First-principles data

formula, system, method, remark, result
4-atom Al cluster on TiN(111) terminated by a complete NH layer at the positions of the next N layer, "lowest total energy among the structures sampled, no cluster-surface reaction", r²SCAN+rVV10, this method missed its lab check; an idealized termination, binding energy per atom against isolated adatoms (positive if bound) -0.20 eV; energy to detach one atom as an isolated adatom 0.03 eV; energy per atom relative to the bulk metal 0.38 eV; binding energy per atom against free atoms (positive if bound) 3.36 eV; energy to split into adsorbed clusters of 2 and 2 atoms -0.14 eV
Au3 cluster adsorbed on clean MgO(100), "lowest total energy among the structures sampled, no cluster-surface reaction", GGA-PBEsol, the same calculation in r2SCAN+rVV10 missed its lab check, binding energy per atom against isolated adatoms (positive if bound) 0.95 eV; energy to detach one atom as an isolated adatom 0.79 eV; energy per atom relative to the bulk metal 1.61 eV; binding energy per atom against free atoms (positive if bound) 2.12 eV
"6-atom Cu cluster on the bare, p(2×2)-reconstructed Si(100) surface with buckled dimers", "lowest total energy among the structures sampled, no cluster-surface reaction", GGA-PBEsol, the same calculation in r2SCAN+rVV10 missed its lab check; an atom lies within the surface; a cluster fell apart in this method, binding energy per atom against isolated adatoms (positive if bound) 0.40 eV; energy per atom relative to the bulk metal 0.37 eV; binding energy per atom against free atoms (positive if bound) 3.71 eV; energy to split into adsorbed clusters of 4 and 2 atoms 1.26 eV; energy to split into adsorbed clusters of 3 and 3 atoms 1.09 eV
"3-atom Co cluster on chlorinated monoclinic HfO2(-111), with 2.3 terminal Cl and 6.9 bridging Cl per nm²", "most stable structure found, including reactions with the surface", r²SCAN+rVV10, "this method missed its lab check; it reacts with the surface, and a lower structure may well be missing", binding energy per atom against isolated adatoms (positive if bound) 0.64 eV; binding energy per atom against free atoms (positive if bound) 3.11 eV
Ir_5 cluster on the clean W-terminated WC(0001) surface, "lowest total energy among the structures sampled, no cluster-surface reaction", GGA-PBEsol, "the same calculation in r2SCAN+rVV10 missed its lab check; a larger cell may hold a lower, longer shape", binding energy per atom against isolated adatoms (positive if bound) 0.27 eV; energy to detach one atom as an isolated adatom 0.37 eV; energy per atom relative to the bulk metal -0.01 eV; binding energy per atom against free atoms (positive if bound) 8.38 eV; energy to split into adsorbed clusters of 3 and 2 atoms 0.70 eV
"molybdenum cluster (4 atoms) on SiO2 (α-cristobalite, (101) surface, 4.9 Si-H per nm²)", "lowest total energy among the structures sampled, no cluster-surface reaction", GGA-PBEsol, "the same calculation in r2SCAN+rVV10 missed its lab check; rests on an intact structure that is metastable against reacting with the surface; a cluster reacted with the surface in this method; the flat form may be barely stable, or a saddle; the heaped form may be barely stable, or a saddle; the flat form isn't level", binding energy per atom against isolated adatoms (positive if bound) 3.39 eV; energy per atom relative to the bulk metal 3.61 eV; binding energy per atom against free atoms (positive if bound) 3.51 eV; energy to split into adsorbed clusters of 2 and 2 atoms 4.10 eV
a 3-atom Pt cluster on monolayer WSe2, "lowest form found, unreacted with the surface", rev-vdW-DF2, the same calculation in r2SCAN+rVV10 missed its lab check; the program warned about an electronic state, binding energy per atom against isolated adatoms (positive if bound) 0.77 eV; energy to detach one atom as an isolated adatom 1.84 eV; energy per atom relative to the bulk metal 2.46 eV; binding energy per atom against free atoms (positive if bound) 3.44 eV
Au_4 cluster on hydroxylated α-Al2O3(0001) with 15.3 bridging OH groups per nm², "lowest total energy among the structures sampled, no cluster-surface reaction", GGA-PBEsol, the same calculation in r2SCAN+rVV10 missed its lab check, binding energy per atom against isolated adatoms (positive if bound) 1.46 eV; energy per atom relative to the bulk metal 1.42 eV; binding energy per atom against free atoms (positive if bound) 2.31 eV; energy to split into adsorbed clusters of 2 and 2 atoms 0.97 eV
Mn_2 on single-layer MoS2, "lowest total energy among the structures sampled, no cluster-surface reaction", r²SCAN+rVV10, this method missed its lab check; rests on an intact structure that is metastable against reacting with the surface, binding energy per atom against isolated adatoms (positive if bound) 0.35 eV; energy to detach one atom as an isolated adatom 0.70 eV; binding energy per atom against free atoms (positive if bound) 1.40 eV
Ag6 cluster adsorbed on clean GaN(10-10), "lowest total energy among the structures sampled, no cluster-surface reaction", HSE06+D3(BJ)//r²SCAN+rVV10, "the same calculation in r2SCAN+rVV10 missed its lab check; a larger cell may hold a lower, longer shape", binding energy per atom against isolated adatoms (positive if bound) 0.71 eV; binding energy per atom against free atoms (positive if bound) 2.23 eV; energy to split into adsorbed clusters of 4 and 2 atoms 0.55 eV
"a 5-atom Sn cluster on Ru(0001), with a quarter layer of O in hcp hollows (2×2)", "lowest form found, unreacted with the surface", RPBE, the same calculation in r2SCAN+rVV10 missed its lab check, binding energy per atom against isolated adatoms (positive if bound) -0.06 eV; energy to detach one atom as an isolated adatom 0.06 eV; binding energy per atom against free atoms (positive if bound) 3.40 eV; energy to split into adsorbed clusters of 3 and 2 atoms -0.11 eV
tin cluster (n = 5) on a bare TaN(100) substrate in the distorted cubic phase, "lowest total energy among the structures sampled, no cluster-surface reaction", GGA-PBEsol, "the same calculation in r2SCAN+rVV10 missed its lab check; a soft, vacancy-free slab, unlike the real crystal", binding energy per atom against isolated adatoms (positive if bound) 0.03 eV; energy to detach one atom as an isolated adatom 0.02 eV; energy to split into adsorbed clusters of 3 and 2 atoms 0.00 eV
"Ru_3 on W(110)-(2×1)-O (0.5 ML, threefold hollow sites)", "most stable structure found, including reactions with the surface", RPBE, "the same calculation in r2SCAN+rVV10 missed its lab check; it reacts with the surface, and a lower structure may well be missing", binding energy per atom against isolated adatoms (positive if bound) 0.68 eV; energy per atom relative to the bulk metal 0.87 eV; binding energy per atom against free atoms (positive if bound) 5.11 eV
5-atom Pt cluster on clean beta-phase Mo2N(001), "lowest total energy among the structures sampled, no cluster-surface reaction", GGA-PBEsol, the same calculation in r2SCAN+rVV10 missed its lab check, binding energy per atom against isolated adatoms (positive if bound) -0.01 eV; energy to detach one atom as an isolated adatom 0.51 eV; energy per atom relative to the bulk metal 0.00 eV
Mo_6 on single-layer MoTe2, "lowest total energy among the structures sampled, no cluster-surface reaction", GGA-PBEsol, the same calculation in r2SCAN+rVV10 missed its lab check; an atom lies within the surface; includes the cost of raising sunken adatoms to the surface; rests on an intact structure that is metastable against reacting with the surface, binding energy per atom against isolated adatoms (positive if bound) 0.37 eV; energy to detach one atom as an isolated adatom 1.60 eV
"a 3-atom Cu cluster on Si0.5Ge0.5(100)-(2×1), with one H on each dimer atom", "lowest form found, unreacted with the surface", rev-vdW-DF2, the same calculation in r2SCAN+rVV10 missed its lab check; an atom lies within the surface; includes the cost of raising sunken adatoms to the surface; rests on an intact structure that is metastable against reacting with the surface; the flat form isn't level, binding energy per atom against isolated adatoms (positive if bound) 0.50 eV; energy to detach one atom as an isolated adatom 0.63 eV
3-atom Sb cluster on single-layer hexagonal BN, "lowest total energy among the structures sampled, no cluster-surface reaction", rev-vdW-DF2, the same calculation in r2SCAN+rVV10 missed its lab check, binding energy per atom against isolated adatoms (positive if bound) 1.87 eV; energy to detach one atom as an isolated adatom 2.33 eV; binding energy per atom against free atoms (positive if bound) 2.04 eV
"2-atom Ag cluster on bare NiSi(010), in the setting Pnma, whose b is the shortest axis", "most stable structure found, including reactions with the surface", RPBE, "the same calculation in r2SCAN+rVV10 missed its lab check; may include a change of the surface itself; it reacts with the surface, and a lower structure may well be missing; the thin slab distorts; the surface is metastable, as it has a lower form", binding energy per atom against isolated adatoms (positive if bound) 0.01 eV; energy per atom relative to the bulk metal -0.17 eV; binding energy per atom against free atoms (positive if bound) 2.18 eV
Mo cluster of 6 atoms on β-Si3N4(10-10) carrying 4.5 NH2/nm² and 4.5 NH/nm², "lowest total energy among the structures sampled, no cluster-surface reaction", r²SCAN+rVV10, this method missed its lab check; may include a change of the surface itself; rests on an intact structure that is metastable against reacting with the surface, binding energy per atom against isolated adatoms (positive if bound) 2.63 eV; energy to detach one atom as an isolated adatom 3.87 eV; energy to split into adsorbed clusters of 4 and 2 atoms 4.51 eV; energy to split into adsorbed clusters of 3 and 3 atoms 5.72 eV
a 5-atom Pt cluster on bare ZrN(100), "lowest form found, unreacted with the surface", r²SCAN+rVV10, "this method missed its lab check; a larger cell may hold a lower, longer shape", binding energy per atom against isolated adatoms (positive if bound) 0.42 eV; energy to detach one atom as an isolated adatom 0.53 eV; energy per atom relative to the bulk metal 0.38 eV; binding energy per atom against free atoms (positive if bound) 5.73 eV; energy to split into adsorbed clusters of 3 and 2 atoms 0.94 eV
6-atom W nucleus on a Rh(111) substrate, "lowest total energy among the structures sampled, no cluster-surface reaction", r²SCAN+rVV10, "this method missed its lab check; a larger cell may hold a lower, longer shape; the program warned about an electronic state; the slab's magnetism may be an artefact", binding energy per atom against isolated adatoms (positive if bound) 0.48 eV; energy per atom relative to the bulk metal 1.50 eV; binding energy per atom against free atoms (positive if bound) 6.85 eV; energy to split into adsorbed clusters of 4 and 2 atoms 1.68 eV; energy to split into adsorbed clusters of 3 and 3 atoms 1.24 eV
a 4-atom Co cluster on monolayer MoSe2, "lowest form found, unreacted with the surface", r²SCAN+rVV10, this method missed its lab check; rests on an intact structure that is metastable against reacting with the surface, binding energy per atom against isolated adatoms (positive if bound) 0.64 eV; energy to detach one atom as an isolated adatom 1.26 eV; binding energy per atom against free atoms (positive if bound) 2.64 eV; energy to split into adsorbed clusters of 2 and 2 atoms 1.26 eV
a 5-atom Rh cluster on Ir(111), "lowest form found, unreacted with the surface", r²SCAN+rVV10, this method missed its lab check; its magnetic state differs between methods, binding energy per atom against isolated adatoms (positive if bound) 0.62 eV; energy per atom relative to the bulk metal 0.68 eV; binding energy per atom against free atoms (positive if bound) 5.11 eV; energy to split into adsorbed clusters of 3 and 2 atoms 1.09 eV
Cu3 cluster adsorbed on clean GaAs(110), "lowest total energy among the structures sampled, no cluster-surface reaction", rev-vdW-DF2, the same calculation in r2SCAN+rVV10 missed its lab check, binding energy per atom against isolated adatoms (positive if bound) 0.53 eV; energy per atom relative to the bulk metal 0.99 eV; binding energy per atom against free atoms (positive if bound) 2.61 eV
"a 2-atom Rh cluster on bare tetragonal W2N(001), of the β-Mo2N type", "lowest form found, including any reaction with the surface", r²SCAN+rVV10, "this method missed its lab check; it reacts with the surface, and a lower structure may well be missing; the slab's magnetism may be an artefact; the surface is metastable, as it has a lower form", binding energy per atom against isolated adatoms (positive if bound) -0.06 eV; energy per atom relative to the bulk metal -0.30 eV; binding energy per atom against free atoms (positive if bound) 6.09 eV
supported Ta_5 cluster on 1L HfS2 (1T polytype), "lowest total energy among the structures sampled, no cluster-surface reaction", r²SCAN+rVV10, this method missed its lab check; the program warned about an electronic state, binding energy per atom against isolated adatoms (positive if bound) 0.66 eV; energy per atom relative to the bulk metal 2.46 eV; binding energy per atom against free atoms (positive if bound) 5.84 eV
Mn_2 on single-layer WS2, "lowest total energy among the structures sampled, no cluster-surface reaction", r²SCAN+rVV10, this method missed its lab check; rests on an intact structure that is metastable against reacting with the surface; its magnetic state differs between methods, binding energy per atom against isolated adatoms (positive if bound) 0.42 eV; energy to detach one atom as an isolated adatom 0.83 eV; binding energy per atom against free atoms (positive if bound) 1.06 eV